DFT results

According to PBEsol, a neutral Ge-on-Si antisite in SiGe (C2/c) (32-atom cell) has a density of states within about 0.4 eV of the Fermi energy of 0.191 states/eV per atom.
According to PBE, LaIrGe3 (I4mm) has a density of states within about 0.4 eV of the Fermi energy of 0.330 states/eV per atom.
At the optB88-vdW level, epsilon-Hf3N2 shows a density of states within about 0.4 eV of the Fermi energy of 0.366 states/eV per atom.
At the LDA level, the point defect Ti_Mg⁰ (next to 6 Mg) in SrMg4Ti (P-6m2, no. 187) (36-atom host supercell) shows a density of states within about 0.4 eV of the Fermi energy of 1.037 states/eV per atom, a near-EF spin polarization of -1.59 %, a total spin magnetic moment of the cell of 6.026 μ_B and a maximum local spin moment of 0.701 μ_B.
According to PBEsol, the point defect Fe_Ru in orthorhombic RuB2 (on 1 of 8 sublattice sites) has a density of states within about 0.4 eV of the Fermi energy of 0.280 states/eV per atom.
According to LDA, the point defect Sn_Al in D03-ordered Fe3Al (25% Sn substitution) has a density of states within about 0.4 eV of the Fermi energy of 1.051 states/eV per atom, a near-EF spin polarization of -14.16 %, a total spin magnetic moment of the cell of 21.86 μ_B and a maximum local spin moment of 2.406 μ_B.
At the PBE+D3(BJ) level, the point defect P_As in In3AsSb2 (P-3m1, no. 164) (on 1 of 4 sublattice sites) (remark: doubtful) shows a density of states within about 0.4 eV of the Fermi energy of 0.471 states/eV per atom.
According to PBEsol, cubic ZrN has a density of states within about 0.4 eV of the Fermi energy of 0.314 states/eV per atom.
According to LAK, the point defect Ga_Ge (3-fold site) in Cr3Ge2 (P-6m2, no. 187) (on 1 of 12 sublattice sites) has a density of states within about 0.4 eV of the Fermi energy of 0.649 states/eV per atom.
According to rev-vdW-DF2, HfSeTe (P-6m2, no. 187) has a density of states within about 0.4 eV of the Fermi energy of 0.438 states/eV per atom.
According to r2SCAN+D4, the point defect Cu_Ga⁰ in CuGaAl (F-43m, no. 216) (24-atom host supercell) has a density of states within about 0.4 eV of the Fermi energy of 0.278 states/eV per atom.
According to GFN1-xTB (tight binding), the point defect Ge_i⁰ in simple cubic Ge (32-atom host supercell) has a density of states within about 0.4 eV of the Fermi energy of 0.432 states/eV per atom.
At the r²SCAN level, the point defect Bi_Ti in TiTaCN (R3m, no. 160) (on 1 of 13 sublattice sites) shows a density of states within about 0.4 eV of the Fermi energy of 0.314 states/eV per atom.
According to TPSS, the point defect P_S (next to 3 Mo) in TiMoS4 (P-6m2, no. 187) (on 1 of 16 sublattice sites) has a density of states within about 0.4 eV of the Fermi energy of 0.371 states/eV per atom.
According to r²SCAN, Se substituting for Sb in InAlNSb (R3m) (1 in 7) has a density of states within about 0.4 eV of the Fermi energy of 0.168 states/eV per atom.
According to PBEsol, the point defect N_i⁰ in TiTaC2 (R-3m, no. 166) (28-atom host supercell) has a density of states within about 0.4 eV of the Fermi energy of 0.278 states/eV per atom.
According to PBE, the point defect V_Ge⁰ in Sr2Ni2SiGe (Pmm2, no. 25) (24-atom host supercell) has a density of states within about 0.4 eV of the Fermi energy of 0.731 states/eV per atom.
At the PBE level, the point defect As_P (next to 6 Ti) in TiWCP (P-6m2, no. 187) (on 1 of 8 sublattice sites) shows a density of states within about 0.4 eV of the Fermi energy of 0.383 states/eV per atom.
According to PBE, Cr3Ga (Pm-3n, no. 223) has a density of states within about 0.4 eV of the Fermi energy of 0.650 states/eV per atom.
According to WC, Hf7TiC4N4 (Pmm2, no. 25) has a density of states within about 0.4 eV of the Fermi energy of 0.191 states/eV per atom.
According to SCAN, PdCd3 (Pm-3m, no. 221) has a density of states within about 0.4 eV of the Fermi energy of 0.304 states/eV per atom.
According to PBE, the point defect Nb_Hf (next to 2 C and 4 N) in Hf3C2N (I4/mmm, no. 139) (on 1 of 15 sublattice sites) has a density of states within about 0.4 eV of the Fermi energy of 0.202 states/eV per atom.
According to WC, Ni4GeSi3 (Pmm2, no. 25) has a density of states within about 0.4 eV of the Fermi energy of 0.302 states/eV per atom.
According to PBE, ScAgSn (P-62m, no. 189) has a density of states within about 0.4 eV of the Fermi energy of 0.299 states/eV per atom.